Computed values

According to harmonic transition-state theory on RPBE//rev-vdW-DF2, the reaction Mo(C2H5)Cl3* → MoCl3* + C2H5* on Mo(110) (remark: only an estimate, as no saddle converged) has a log10 of the backward rate constant in s⁻¹ (300 °C, per site at unit coverages) of 11.8.

At the harmonic transition-state theory on RPBE//rev-vdW-DF2 level, dissociation of adsorbed CH₂C into CHC* and H* on Si-terminated t-MoSi₂(112) (tetragonal) shows a log10 of the backward rate constant in s⁻¹ (300 °C, per site at unit coverages) of -0.5.

At the harmonic transition-state theory on rev-vdW-DF2 level, the reaction RhO(EtCp)* → Rh(EtCp)* + O* on Rh(211) (remark: this method missed its lab check on barriers; the barrier may be far too high, as the path may not begin at the reactant's lowest pose) shows a log10 of the backward rate constant in s⁻¹ (300 °C, per site at unit coverages) of 7.7.

According to harmonic transition-state theory on RPBE//rev-vdW-DF2, dissociation of adsorbed SiFI₃ into SiFI₂* and I* on Si-terminated t-WSi₂(112) (tetragonal) (remark: the surface itself rearranges; the saddle is mainly another motion than the bond's breaking) has a log10 of the backward rate constant in s⁻¹ (300 °C, per site at unit coverages) of -4.1.

At the harmonic transition-state theory on r2SCAN+rVV10//rev-vdW-DF2 level, SiF₂I₂* decomposition to SiF₂I* + I* on the Si termination of C49-TiSi₂(021) in the a < c < b cell setting (remark: the same calculation in rev-vdW-DF2 missed its lab check on barriers; a pose with a barely broken bond is lower) shows a log10 of the backward rate constant in s⁻¹ (300 °C, per site at unit coverages) of -3.1.

According to harmonic transition-state theory on r2SCAN+rVV10//rev-vdW-DF2, the reaction Al(C2H5)(acac)* → Al(acac)* + C2H5* on Al-terminated θ-CuAl2(001) (acac: acetylacetonate) (remark: the same calculation in rev-vdW-DF2 missed its lab check on barriers; the surface itself rearranges) has a log10 of the backward rate constant in s⁻¹ (300 °C, per site at unit coverages) of 8.9.

At the harmonic transition-state theory on RPBE//rev-vdW-DF2 level, the surface step Al(CH₃)₂Cl* + CoCl₂* → Al(CH₃)₂Cl₂* + CoCl* on the Al/Co-terminated (110) face of CoAl (remark: a bond is so stretched that an adsorbate may be little more than its pieces; a pose with a barely broken bond is lower; the program warned about an electronic state; close to its periodic image, so may depend on the cell's size; only an estimate, as no saddle converged) shows a log10 of the backward rate constant in s⁻¹ (300 °C, per site at unit coverages) of 3.5.

At the harmonic transition-state theory on rev-vdW-DF2 level, the ligand dissociation step Ru(acac)2* → Ru(acac)* + acac* over Ru(101̄1) (acac: acetylacetonate) (remark: this method missed its lab check on barriers; close to its periodic image, so may depend on the cell's size; no saddle, and the path may rise further) shows a log10 of the backward rate constant in s⁻¹ (300 °C, per site at unit coverages) of -1.8.

At the harmonic transition-state theory on r2SCAN+rVV10//rev-vdW-DF2 level, the reaction Mo((CH3)3CN)(NH)* → Mo((CH3)3CNH)N* on Mo/N-terminated β-Mo2N(001) (remark: the same calculation in rev-vdW-DF2 missed its lab check on barriers) shows a log10 of the backward rate constant in s⁻¹ (300 °C) of -4.8.

According to harmonic transition-state theory on rev-vdW-DF2, the reaction SiH2Cl2* → SiHCl2* + H* on Si-terminated CoSi2(111) precovered with 6.3 CH2CHCH2 per nm² (1.12 nm² cell) (remark: this method missed its lab check on clean surfaces' barriers; the surface itself rearranges; an adsorbed state may be short-lived; the search may have missed a lower arrangement of the layer; the barrier may be too low, as DFT didn't follow the whole path; a lower path may have been missed) has a log10 of the backward rate constant in s⁻¹ (300 °C, per site at unit coverages) of 5.2.